Crystal & Symmetry & System & Functional & Result \\
\hline
Co1 Ge2 Nb1(100) & P4/nmm & 12.9 Å thick film & HSE06 & electronic DOS in a window of about ±0.2 eV centered on the Fermi energy 0.326 states/eV per atom \\
Co1 Ru3 Sc4(100) & I4/mmm & 6.7 Å thick film & HSE03 & electronic DOS in a window of about ±0.2 eV centered on the Fermi energy 0.560 states/eV per atom; spin polarization around the Fermi energy 3.79 %; maximum atom-resolved spin moment 1.813 Bohr magnetons \\
Hf2RuSi2 & C2/m & (010) surface, 8.0 Å film & r2SCAN & electronic DOS in a window of about ±0.2 eV centered on the Fermi energy 0.722 states/eV per atom \\
Mo1 Pd3(100) & I4/mmm & 3.8 Å thick film & r2SCAN & electronic DOS in a window of about ±0.2 eV centered on the Fermi energy 1.088 states/eV per atom \\
Co1 Ni2 Pd1 & P4/mmm & - & rVV10 & electronic DOS in a window of about ±0.2 eV centered on the Fermi energy 1.118 states/eV per atom; Fermi-surface average of v_F 3.049 10⁵ m/s; spin polarization around the Fermi energy -65.79 %; maximum atom-resolved spin moment 1.759 Bohr magnetons \\
Co1 Mo1 P1(100) & Pnma & 5.7 Å thick film & LDA & electronic DOS in a window of about ±0.2 eV centered on the Fermi energy 1.017 states/eV per atom \\
Cu1 Hf5 Zn4 & P4/mmm & - & LDA & electronic DOS in a window of about ±0.2 eV centered on the Fermi energy 0.687 states/eV per atom \\
Ca1 Mg1 Y1 Zn1(110) & P4mm & 12.6 Å thick film & r²SCAN+SOC & electronic DOS in a window of about ±0.2 eV centered on the Fermi energy 0.890 states/eV per atom \\
Ti4SiC2Sb & P-6m2 & (11-20) surface, 6.2 Å film & r2SCAN & electronic DOS in a window of about ±0.2 eV centered on the Fermi energy 0.559 states/eV per atom \\
Pt4Ni5 & I4/mmm & (100) surface, 11.7 Å film & r2SCAN & electronic DOS in a window of about ±0.2 eV centered on the Fermi energy 0.915 states/eV per atom; spin polarization around the Fermi energy -54.99 %; maximum atom-resolved spin moment 1.013 Bohr magnetons \\
Al1 Fe1 Ru1 Ti1(110) & F-43m & 4.2 Å thick film & LDA+SOC & electronic DOS in a window of about ±0.2 eV centered on the Fermi energy 1.067 states/eV per atom; maximum atom-resolved spin moment 1.428 Bohr magnetons; largest orbital moment magnitude on any atom 0.068 Bohr magnetons \\
B1 USb(001) & - & 15.2 Å thick film & PBEsol+SOC & electronic DOS in a window of about ±0.2 eV centered on the Fermi energy 3.190 states/eV per atom; maximum atom-resolved spin moment 2.069 Bohr magnetons; largest orbital moment magnitude on any atom 3.178 Bohr magnetons \\